PBEsol run on MgPt2Si2(010) (C2/m), 13.7 Å film finished: density of states within about 0.2 eV of the Fermi energy = 0.320 states/eV per atom